First-principles data

1. LaF2Cl [R-3m]: PBEsol+D3 (remark: without LO-TO splitting) highest-frequency Γ mode without LO–TO splitting 389 cm-1
2. Mo2Si3C5 [R3m], +2% biaxial strain in the (0001) plane, other dimensions held: PET-OMat-S (machine-learned potential) (remark: without LO-TO splitting) highest-frequency Γ mode without LO–TO splitting 788 cm-1